non-polar orthorhombic (Pbcn) HfO2 with Si on 12.5% of the cation sites, with the dopants filling adjacent cation planes in turn, normal to the polar phase's a axis, unstrained Hf₂₈Si₄O₆₄ supercell by HSE06 on r²SCAN+rVV10 geometries (remark: not checked against measurements) => computed bandgap energy (counting any defect levels) 5.91 eV
antipolar o-HfO₂ (Pbca) with 12.5% Yb cation substitution compensated by 3.12% vacancies on the O sublattice, stress-free, Hf₂₈Yb₄O₆₂ SQS supercell, one configuration by r²SCAN+rVV10 (remark: not checked against measurements; 4f levels left out) => computed bandgap energy (counting any defect levels) 4.33 eV
monoclinic P21/c HfO₂ with 6.25% Sn substitution on the cation sublattice and 1.56% uncompensated vacancies on the O sublattice, stress-free, Hf₃₀Sn₂O₆₃ SQS supercell, one configuration by r²SCAN (remark: not checked against measurements) => computed bandgap energy (counting any defect levels) 3.05 eV
polar orthorhombic HfO₂ (space group 29) with a cation-site Ti fraction of 6.25%, biaxially strained (+2%) (111) film, single Hf₃₀Ti₂O₆₄ SQS, coherent polarization reversal by exchange of the polar and nonpolar spacer layers by HSE06 on r²SCAN+rVV10 geometries => computed bandgap energy (at the transition state) 5.10 eV
polar orthorhombic ZrO₂ (space group 29) with a cation-site Ti fraction of 18.8%, stress-free, Zr₂₆Ti₆O₆₄ SQS supercell, one configuration by LDA (remark: not checked against measurements) => computed bandgap energy (counting any defect levels) 2.74 eV
B-doped layered hexagonal GaN (16.7% of cation sites, layers held flat), stress-free, Ga₄₀B₈N₄₈ SQS supercell, one configuration by HSE06 on r²SCAN+rVV10 geometries (remark: this method missed its lab check) => computed bandgap energy (counting any defect levels) 2.90 eV
wurtzite AlN with Zn on 12.5% of the cation sites and compensating vacancies on 4.17% of the N sites, stress-free, one quasi-random Al42Zn6N46 cell, uniform polarization reversal through the layered hexagonal structure by HSE06 on r²SCAN+rVV10 geometries => computed bandgap energy (at the transition state) 1.14 eV
polar Pca2₁ phase of Hf₀.₅Zr₀.₅O₂ with 6.25 cat.% Sc and compensating vacancies on 1.56% of O sites, (111) film, +3% biaxial strain, Hf₁₅Zr₁₅Sc₂O₆₃ SQS cell, homogeneous polarization switching via Pbcm with O crossing the cation planes by HSE06 on r²SCAN+rVV10 geometries => computed bandgap energy (at the transition state) 4.94 eV
antipolar orthorhombic (Pbca) ZrO2 with Ga on 6.25% of the cation sites and F on 3.12% of the anion sites, stress-free, one quasi-random Zr30Ga2O62F2 cell by GGA-PBEsol (remark: not checked against measurements) => computed bandgap energy (counting any defect levels) 3.63 eV
antipolar o-HfO₂ (Pbca) with 6.25% Sm cation substitution compensated by 1.56% vacancies on the O sublattice, stress-free, Hf₃₀Sm₂O₆₃ SQS supercell, one configuration by LDA (remark: not checked against measurements; 4f levels left out) => computed bandgap energy (counting any defect levels) 3.95 eV
vacancy-compensated Fe-doped HfO₂ (monoclinic, P21/c) with 12.5% Fe on cation sites and 3.12% vacancies on O sites, stress-free, Hf₂₈Fe₄O₆₂ SQS supercell, one configuration by HSE06 (remark: not checked against measurements) => computed bandgap energy (counting any defect levels) 3.75 eV
Mg/Ti co-substituted wurtzite GaN with cation-site fractions of 4.17% Mg and 4.17% Ti, stress-free, Ga₄₄Mg₂Ti₂N₄₈ SQS supercell, one configuration by HSE06 (remark: this method missed its lab check) => computed bandgap energy (counting any defect levels) 3.34 eV
a 4-layer stack of WS2 in AbA BaB AbA BaB stacking, sites lettered from the bottom, anions in capitals by rev-vdW-DF2 with spin-orbit coupling (remark: not checked against measurements) => computed bandgap energy 1.05 eV
wurtzite polymorph of GaN, (0001) film, biaxial in-plane strain of -2% by G0W0@r²SCAN on r²SCAN+rVV10 geometries (remark: the same calculation in HSE06 missed its lab check) => computed bandgap energy 3.72 eV
polar Pca2₁ phase of HfO₂ with 3.12 cat.% Ba and compensating vacancies on 1.56% of O sites, (111) film, +1% biaxial strain, Hf₃₁BaO₆₃ SQS cell, homogeneous polarization switching via Pbcm with O crossing the cation planes by HSE06 on r²SCAN+rVV10 geometries => computed bandgap energy (at the transition state) 5.13 eV
non-polar orthorhombic (Pbcn) HfO2 with Sn on 12.5% of the cation sites, stress-free, one quasi-random Hf28Sn4O64 cell by r²SCAN+rVV10 (remark: not checked against measurements) => computed bandgap energy (counting any defect levels) 4.79 eV